gas-phase dissociative ionization e⁻ + YCp2Br → YCp2 + Br⁺ + 2 e⁻ by r2SCAN-D4//ωB97X-D3(BJ) (remark: not checked against measurements) → thermodynamic energy threshold E_thr at 0 K 16.73 eV
the gas-phase ion-pair formation e⁻ + Hf(GeH3)(NMe2)3 → Hf(NMe2)3⁺ + GeH3⁻ + e⁻ by B2GP-PLYP-D3(BJ)//ωB97X-D3(BJ) (remark: not checked against measurements) → thermodynamic energy threshold E_thr at 0 K 6.95 eV
gas-phase dissociative electron attachment e⁻ + Se(NHMe)(NEtMe) → Se(NHMe)⁻ + NEtMe by ωB97M-V//ωB97X-D3(BJ) (remark: not checked against measurements) → thermodynamic energy threshold E_thr at 0 K 0.48 eV
gas-phase dissociative ionization e⁻ + NbF4(NHtBu) → NbF4 + NHtBu⁺ (rearranged) + 2 e⁻ by ωB97M-V//ωB97X-D3(BJ) (remark: not checked against measurements) → thermodynamic energy threshold E_thr at 0 K 8.18 eV
the gas-phase dissociative ionization e⁻ + MgCp(NCO) → MgCp⁺ + NCO + 2 e⁻ by CCSD(T)//ωB97X-D3(BJ) (remark: not checked against measurements) → thermodynamic energy threshold E_thr at 0 K 11.51 eV
the gas-phase dissociative electron attachment e⁻ + PMe2(SiMe3) → PMe(SiMe3)⁻ + CH3 by CCSD(T)//ωB97X-D3(BJ) (remark: not checked against measurements) → thermodynamic energy threshold E_thr at 0 K 1.62 eV
gas-phase ion-pair formation e⁻ + Se(NEtMe)2 → Se(NEtMe)⁻ + NEtMe⁺ (rearranged) + e⁻ by CCSD(T)//ωB97X-D3(BJ) (remark: not checked against measurements) → thermodynamic energy threshold E_thr at 0 K 5.55 eV
gas-phase dissociative ionization e⁻ + MoCl2(PMe3) → MoCl2⁺ + PMe3 + 2 e⁻ by CCSD(T)//ωB97X-D3(BJ) (remark: not checked against measurements) → thermodynamic energy threshold E_thr at 0 K 10.43 eV